Calculated properties

Calculations on NiAsO3 (space group #14) (temperature: 100) with Boltzmann equation in r2SCAN+U yield a mean phonon Γ/ω at 100 K (r2SCAN+U BTE) of 2.01 %.